DFT results

Sn2ZrSSe5 (space group P3m1) | r²SCAN+rVV10 | mass per unit volume: 5.423 g/cm³ | average nearest-neighbor distance: 2.678 Å | lattice parameter along the a axis: 3.796 Å | unit-cell edge length c: 18.54 Å | average nearest-neighbor distance at the 6-coordinate Zr site: 2.644 Å
InAl5As3Bi3 (space group P3m1), on the lattice of InAl5As3Sb3 | r²SCAN | average nearest-neighbor distance: 2.545 Å | average nearest-neighbor distance at the 4-coordinate Bi site: 2.660 Å
Al2Cu3RhZr2 (space group P3m1) | r²SCAN | mass per unit volume: 7.021 g/cm³ | average nearest-neighbor distance: 2.576 Å | lattice parameter along the a axis: 4.209 Å | unit-cell edge length c: 8.169 Å | average nearest-neighbor distance at the 14-coordinate Zr site: 2.942 Å
β′-MoO3 (space group P2_1/c) | SOGGA11 (remark: doubtful) | directionally averaged hole effective mass (harmonic mean): 2.702 mₑ
FeNbTa (space group Fmmm) | SevenNet-l3i5 (machine-learned potential) | frequency of the lowest Γ-point optical mode (negative values denote imaginary frequencies): 46.16 cm^-1
ZnCd2SSe2 (space group Cmc2_1), -2.4% uniaxial strain along [100] | r²SCAN | cell volume per atom: 25.2 Å^3/atom
D0a Ni3Mo, +1.2% biaxial strain in the (010) plane | PET-OMat-S (machine-learned potential) | strain energy per atom: 4.203 meV atom⁻¹ | avg. in-plane stress (+ = tension): 4.696 GPa
V4FeIr5 (space group P4/mmm) | TPSS | formation energy per atom: -0.40 eV atom⁻¹
C26H34N4 (space group P-1), at 2 GPa | rVV10 | directionally averaged hole effective mass (harmonic mean): 1.332 mₑ
InAu2 (space group Pnma) | r²SCAN | formation energy per atom: -0.19 eV atom⁻¹
Al6NbTi (space group C2/m) | WC (remark: doubtful: it includes the strain energy of another functional's geometry) | formation energy per atom: -0.42 eV atom⁻¹
Sr2Ag2PSb (space group P-6m2), +4.5% biaxial strain in the (10-10) plane | HSE12s+SOC | cell volume per atom: 27.9 Å^3/atom
Pb3Sn2Se2Te3 (space group Imm2) | PET-OMAD-S (machine-learned potential) | frequency of the lowest Γ-point optical mode (negative values denote imaginary frequencies): -65.52 cm^-1
Pd4Hf8As3P (space group Cm) | HSE (remark: doubtful: it includes the strain energy of another functional's geometry) | formation energy per atom: -0.96 eV atom⁻¹
Zn2Co2AgAu2 (space group C2/m) | GGA-PBEsol (remark: doubtful: it relaxed to a cell whose proportions differ from the given one's by over 8%) | bulk modulus B: 152 GPa
Ni5Ti (space group Cmmm), +0.75% biaxial strain in the (001) plane | DFT-LDA | density of electronic states g(E) within roughly 0.2 eV on either side of the Fermi level: 1.043 states/eV per atom
MgIn2SiN4 (space group I-42m) | DSH | calculated energy band gap: 2.75 eV
CIF3 (space group Cmc2_1), -0.75% biaxial strain in the (010) plane | r²SCAN+D3(BJ) | strain energy per atom: 0.541 meV atom⁻¹ | avg. in-plane stress (+ = tension): -0.152 GPa
GaSc2YC (space group P4/mmm), on the lattice of YSc2AlC | LAK | density of electronic states g(E) within roughly 0.2 eV on either side of the Fermi level: 0.135 states/eV per atom
Mn2AgAl3 (space group P4/mmm) | PBEsol+DMFT | largest screened d-shell local moment in the paramagnetic phase: 2.108 μB | max. d-shell μ_inst: 2.659 μB
MnTiO4 (space group P2_1/c) | r²SCAN | conduction-band effective mass: 0.62 mₑ
MnNa2S2 (space group Ibam) | r²SCAN (remark: not the ground state) | net spin moment: 1.00 Bohr magnetons per atom
Fe5PdB2 (space group Immm) | r²SCAN | mass per unit volume: 7.841 g/cm³ | average nearest-neighbor distance: 2.143 Å | lattice parameter along the a axis: 2.970 Å | unit-cell edge length b: 5.385 Å | unit-cell edge length c: 10.79 Å | avg. 1NN shell distance (Fe site): 2.084 Å
Zn6SSe2Te3 (space group Amm2) | r²SCAN+rVV10+SOC (remark: doubtful: it includes the strain energy of another functional's geometry) | formation energy per atom: -0.66 eV atom⁻¹